Crystal & System & Theory & Ground-state partial charge on germanium from Bader analysis [e] & Change in Ge Bader charge relative to the perfect crystal [e] \\
\hline
Ge-I & phosphorus–sulfur complex (P_Ge–S_Ge), at the measured lattice, charge +1, atom: Ge with 1 S at 2.37 Å and 3 Ge at 2.42 to 2.47 Å, 2.4 Å from the defect & r2SCAN meta-GGA & 0.27 & 0.27 \\